Simulation summary

Compound, Space group, System, Theory, Remark, Result
amorphous InGaZnO_x (In/Ga/Zn molar ratio 1/1/2), -, "O atom (bonded to 3 In; 3.09 Å from the defect) at an O vacancy holding one H (charge +1; as H on metal; the missing O was bonded to 1 In, 1 Ga and 2 Zn; nearest metals Zn at 1.9 Å, Zn at 1.9 Å, In at 2.3 Å, Ga at 2.9 Å and Ga at 3.6 Å)", r²SCAN, "not checked against measurements; a learned potential made the glass; without the cell's charged background, about 0.2 eV higher per unit of positive charge; with the core hole its sign may differ", "initial-state O 1s binding energy relative to the average for oxygen in the defect-free film -0.08 eV; initial-state contribution to the O 1s binding energy shift, referenced to the same atom with no defect present 0.19 eV"
"P21/c HfO2 with 6.25% of the cations replaced by Al, charge-balanced by O vacancies at 1.56% site concentration", -, "clamped to the polar phase's (001) plane at +1% biaxial strain, in its own lowest orientation, one quasi-random Hf30Al2O63 cell", LDA, not checked against measurements, "mean static k value at fixed strain 17.0; low-frequency clamped dielectric constant normal to the film, long and twofold axes in-plane 19.6; mean electronic dielectric constant 4.86; lowest principal static dielectric constant at constant strain 14.3; intermediate principal value of the clamped static dielectric tensor 17.2; largest principal static dielectric constant at fixed strain 19.6"
InGaZnO4 in a low-density amorphous state at 5.24 g/cm³, -, "O atom (bonded to 1 Ga and 2 Zn; 3.16 Å from the defect) at interstitial H (charge -1; as H on metal; nearest metals In at 1.9 Å, In at 2.1 Å, Ga at 3.1 Å, Ga at 3.1 Å and Zn at 3.4 Å)", HSE06 on r2SCAN geometries, such values missed their lab check; a learned potential made the glass; usually not the lowest form at this charge, ¹⁷O quadrupolar coupling constant C_Q 4.79 MHz
Al substituting for Hf paired with an O vacancy at the 180° domain wall on (010) in polar orthorhombic (Pca2₁) HfO2, -, "with the tetragonal pattern kept and the polar layers in register, charge +1, defect at (0, 0, 0) and (0.25, -0.25, -0.25) of the non-polar parent's cell, 3-fold O site, one defect per 53 Å² of wall, wall moving with oxygen staying in its cation tetrahedron", LDA on r2SCAN+rVV10 geometries, not checked against measurements, energy barrier for moving the defect-free domain wall over the same wall area 0.191 eV
polar Pca2₁ Hf0.5Zr0.5O2 with cation-site fractions of 12.5% Gd and 12.5% Ta, -, "stress-free, one quasi-random Hf12Zr12Gd4Ta4O64 cell", LDA, not checked against measurements, mean electronic dielectric constant 5.38
TiCl4·CH3CH(CH3)OH adduct preceding gas-phase protolysis to Ti(CH3CH(CH3)O)Cl3 and HCl, -, singlet, ωB97X-D3(BJ), -, Ti-Cl internuclear distance for the bond broken in going from reactants to products 2.22 angstrom; Mayer bond order of the Ti–Cl bond broken in the reaction 1.05; H-O internuclear distance for the bond broken in going from reactants to products 0.97 angstrom; Mayer bond order of the H–O bond broken in the reaction 0.94; separation of the titanium and oxygen atoms between which the reaction forms a bond 2.18 angstrom; Mayer bond order of the new Ti–O bond made by the reaction 0.30
ZrN, #225, Sn interstitial (Sn_i), RPBE on r2SCAN geometries, not checked against measurements; it pushes an atom of N off its site, impurity formation energy of Sn with μ_Sn = E_bulk(Sn) 11.83 eV
monoclinic HfO2, -, "Cu replacing Hf (Cu_Hf), net spin 1 μB at charge 0 and 2 μB at charge -1, in a metastable form at charge 0", HISS, the same atoms are lower as another defect; may be a broken-symmetry spin state; the spin is unsure; such values missed their lab check, "lattice relaxation energy in charge state 0, starting from the relaxed structure of charge state -1 1.23 eV; S_HR in charge state 0, from the geometry of charge state -1 37; effective phonon frequency ħΩ for charge state 0 in the 0/-1 configuration coordinate diagram 28 meV; lattice relaxation energy in charge state -1, starting from the relaxed structure of charge state 0 1.34 eV; S_HR in charge state -1, from the geometry of charge state 0 38; effective phonon frequency ħΩ for charge state -1 in the 0/-1 configuration coordinate diagram 30 meV"
Cu(111) (clean surface), -, "reaction C6H13S* + H2 → HexSH + H* at a full inhibitor layer of hexanethiol (bound by HexSH → C6H13S* + ½ H2; 6.1 per nm²), 1.48 nm² cell, gas at 10 Pa", transition-state theory on rev-vdW-DF2//r2SCAN+rVV10, r2SCAN+rVV10 missed its lab check on layers' densities and losses; a higher saddle may lie on the way, "log10 of the site-normalized net reaction rate in s⁻¹ at 150 °C, with competing channels neglected -10.9; log10 of the site-normalized net reaction rate in s⁻¹ at 250 °C, with competing channels neglected -8.2; log10 of the site-normalized net reaction rate in s⁻¹ at 350 °C, with competing channels neglected -6.4; log10 of the site-normalized net reaction rate in s⁻¹ at 450 °C, with competing channels neglected -5.1"
(100)-oriented bcc W surface annealed after dosing with 8.1 C atoms per nm² at random positions, -, "mean of 2 samples, 161 Å² surface cell", r²SCAN, the bare face reconstructs in this cell, average interfacial W-C bond length (added atoms to substrate) 2.21 angstrom
β-Si3N4(0001) surface with 6.0 NH2 and 6.0 NH groups per nm², -, "surface N atom (bonded to 2 H and Si, and to Hf of the adsorbate; 0.1 Å above the adsorbate-free surface's top heavy atom) beside the adsorbed product of the step N-Hf(NH2)2(NEtMe)* + NH3 → N-Hf(NH2)3* + HNEtMe (earlier: Hf(NEtMe)4 binds at N-H and loses NEtMe as HNEtMe, then NH3 replaces the grafted group's NEtMe with NH2, releasing HNEtMe (twice)), coverage 0.67 per nm²", r2SCAN+rVV10, the product may have lower forms, shortest N–H bond 1.01 angstrom; largest bonded N–H distance 1.02 angstrom; bonded N–Si distance 1.76 angstrom; length of the N-Hf bond to the adsorbed species 2.53 angstrom
silanol-terminated α-quartz SiO2(0001) slab (geminal SiOH: 9.7 nm⁻²), -, "N atom (in C12H33N4Zr; bonded to H, 2 C and Zr; donating an H bond to O) of reacted Zr(NEtMe)4 (turned into C12H33N4Zr (with H from the slab, on O)), coverage 0.70 per nm²", PBEsol ΔSCF on r2SCAN+rVV10 geometries, "its lab check passed, but had no case like this; other products may be lower", binding energy E_b of the nitrogen 1s level with respect to the vacuum level of the surface without adsorbates (calibrated to one measured line) 405.32 eV
amorphous oxide of Ga and Zn in the atomic ratio 1:1, -, "O atom (bonded to 1 Ga and 2 Zn; 2.96 Å from the defect) at an O vacancy (charge 0; the missing O was bonded to 2 Ga and 2 Zn; nearest metals Zn at 1.7 Å, Ga at 1.8 Å, Ga at 1.8 Å, Zn at 2.6 Å and Zn at 3.1 Å)", HSE06 on r2SCAN geometries, such values missed their lab check; a learned potential made the glass, ¹⁷O quadrupolar coupling constant C_Q 6.23 MHz
wurtzite BeO, P63mc, interstitial Cl, DD-RSH-CAM, a lower state may be missing; the guest may have taken a host atom's site; a further charge may be stable; this method missed its lab check, q_min (lowest stable charge state) -1 e
elementary step *N2H4 → 2 *NH2 on Ru(0001) in the presence of 5.9 preadsorbed NH species per nm², -, 1.02 nm² cell, harmonic transition-state theory on RPBE//rev-vdW-DF2, any barrier to entering the layer is left out, "common logarithm of the reaction probability per surface collision from the gas phase at 300 °C, layer blocking not included -4.2"
a free-standing (011) film of 8 cation layers cut from non-polar orthorhombic (Pbcn) ZrO2, -, "indexed on a 5.0 × 5.6 × 5.2 Å cell, bare", HSE06 on r2SCAN+rVV10 geometries, not checked against measurements, parent-crystal ΔE vs. bulk monoclinic (P21/c) 112.1 meV per cation
gaseous GeBrI3, -, name: bromotriiodogermane, r2SCAN-D4//ωB97X-D3(BJ), this method's mean absolute error is over its lab check's limit, vertical IE 9.01 eV
Al3Ti, #139, "N at a vacancy trap on the Al sublattice, the lowest of the inequivalent Al sites, N next to 3 Al and 2 Ti, including the vacancy's formation, N taken from NH3 with release of H2, removed Al referred to the pure element", r2SCAN+rVV10 on rescaled r2SCAN geometries, not checked against measurements, solution energy E_sol excluding zero-point energy 1.54 eV; impurity solution energy after r2SCAN zero-point correction 1.11 eV
Zr + Ta system (two neutral atoms in free space), -, "lowest electronic state found, relative to the separate atoms", scalar-relativistic MP2, "not checked against measurements; lacks spin-orbit coupling, which matters here", interaction energy at a separation of 1.1 Å 130.1 eV; interaction energy at a separation of 1.2 Å 79.33 eV; interaction energy at a separation of 1.3 Å 47.37 eV
reaction AlH2(dmap)* → AlH(dmap)* + H* on Al-terminated θ-CuAl2(001), -, dmap: 1-dimethylamino-2-propoxide, harmonic transition-state theory on optB88-vdW//rev-vdW-DF2, the same calculation in rev-vdW-DF2 missed its lab check on barriers, "log10 k_fwd (s⁻¹) at 200 °C 7.0; log10 k_fwd (s⁻¹) at 300 °C 8.1; log10 k_fwd (s⁻¹) at 400 °C 9.0; log10 of the reverse rate constant in s⁻¹ at 300 °C, per site at unit coverages 10.1; log10 of the reaction probability per gas-surface collision at 300 °C 0.0"
"ionizing electron–Bi(SiH3)2 collision in the gas phase that yields the Bi(SiH3) cation, a neutral SiH3 fragment and 2 free electrons", -, -, CCSD(T)//ωB97X-D3(BJ), not checked against measurements, reaction threshold energy from thermochemistry at 0 K 9.44 eV
"Ce-doped t-HfO2 (P42/nmc, 12.5% Ce on cation sites)", -, "clamped to the polar phase's (001) plane at +2% biaxial strain, in its own lowest orientation, one quasi-random Hf28Ce4O64 cell", GGA-PBEsol, "the same calculation in r2SCAN+rVV10 missed its lab check; the tetragonal cell is distorted, and is tetragonal only on average", "mean static k value at fixed strain 19.5; strain-clamped static relative permittivity normal to the film, fourfold axis perpendicular to the film normal 21.0; lowest principal static dielectric constant at constant strain 15.6; intermediate principal value of the clamped static dielectric tensor 20.8; largest principal static dielectric constant at fixed strain 22.1"
CH3N(CH3)CH2CHN(CH)CH3* → CH3N(CH3)CH2CHN(C)CH3* + H* on Al/Co-terminated CoAl(110), -, -, harmonic transition-state theory on RPBE//rev-vdW-DF2, -, "log10 k_fwd (s⁻¹) at 200 °C 9.7; log10 k_fwd (s⁻¹) at 300 °C 10.3; log10 k_fwd (s⁻¹) at 400 °C 10.8; log10 of the reverse rate constant in s⁻¹ at 300 °C, per site at unit coverages 4.6"
proton dissociation step [Cr(NH3)4(H2O)2]^3+ <=> [Cr(NH3)4(OH)(H2O)]^2+ + H^+ in water, -, -, LC-ωPBE-D3(BJ)/SMD//B3LYP-D4 with no outer waters and a literature proton hydration energy, the same calculation in ωB97M-V/SMD missed its lab check; the method's mean absolute error on like measurements is 4.1 log units, −log₁₀ K_a (T = 25 °C) 2.0
single Co atom on a suspended 1T-PtSe2 monolayer containing a single Pt vacancy, -, -, RPBE on r2SCAN+rVV10 geometries, the same calculation in r2SCAN+rVV10 missed its lab check; a much deeper state that heals the lattice may be missing; a lower state that displaces an atom of the sheet isn't counted, "adsorption energy at the most stable site, relative to the isolated atom (positive = bound) 4.39 eV; energy relative to an adatom on the pristine sheet at its deepest site -2.71 eV"
amorphous Ga-Zn oxide (Ga:Zn = 1:2), -, "O vacancy (charge +1; the missing O was bonded to 2 Ga and 1 Zn; nearest metals Ga at 1.7 Å, Zn at 1.9 Å, Zn at 2.5 Å, Ga at 3.2 Å and Zn at 3.6 Å)", HSE, not checked against measurements; a learned potential made the glass, energy above the average of the two neighbouring charge states (positive values indicate a form that is never stable) 1.18 eV
MoN, Pnma, "Cu migration by the vacancy mechanism, on Mo's site, paired with a vacancy of Mo, axes b < c < a", optB86b-vdW on r2SCAN geometries, "the same calculation in r2SCAN missed its lab check; the perfect host can distort, which makes this less sure; a structure wasn't relaxed in its final electronic state", activation energy of diffusion at a fixed vacancy concentration 2.48 eV
reaction Co(tmeda)Cl2(g) + 2 SiH3CH3(g) → CoSi2(s) + tmeda(g) + C2H4(g) + 3 H2(g) + 2 HCl(g), -, tmeda: tetramethylethylenediamine, ωB97M(2) with measured sublimation enthalpies and rev-vdW-DF2's formation energy of the solid, the same calculation in ωB97M-V missed its lab check, Δ_rH(298 K) 1.58 eV
AlN in the NaCl (B1) structure containing 8.33% gallium on the metal sites, -, "stress-free, one quasi-random Al44Ga4N48 cell", GGA-PBEsol, the same calculation in r2SCAN+rVV10 missed its lab check, relative energy (wurtzite phase = 0) 276.6 meV per formula unit
"vacancy-compensated Sr-doped Pca2₁ ZrO2, Sr on 3.12% of cation sites and vacancies on 1.56% of O sites", -, "(111) film at -3% biaxial strain, one quasi-random Zr31SrO63 cell, single domain, axis 1 the long one and 3 along the polarization as counted from fluorite", r²SCAN, not checked against measurements, "effective thin-film piezoelectric coefficient d33,f (substrate-clamped, along the surface normal) -7.16 pm/V"
"vacancy-compensated Gd-doped Pca2₁ HfO2, Gd on 12.5% of cation sites and vacancies on 3.12% of O sites", -, "(001) film at -2% biaxial strain, one quasi-random Hf28Gd4O62 cell, single domain, axis 1 the long one and 3 along the polarization as counted from fluorite", r2SCAN+rVV10, not checked against measurements, elastic constant C11 402 GPa; elastic constant C22 393 GPa; elastic constant C33 419 GPa; elastic constant C23 153 GPa; elastic constant C13 143 GPa; elastic constant C12 192 GPa
amorphous In-Ga oxide (In:Ga = 2:1), -, "O atom (bonded to 3 Ga; 3.63 Å from the defect) at an O vacancy (charge +2; the missing O was bonded to 3 In and 1 Ga; nearest metals Ga at 2.1 Å, In at 2.4 Å, In at 2.6 Å, Ga at 3.2 Å and In at 3.3 Å)", r²SCAN, such values missed their lab check; a learned potential made the glass, ¹⁷O quadrupolar coupling constant C_Q 6.05 MHz; quadrupole asymmetry parameter η 0.60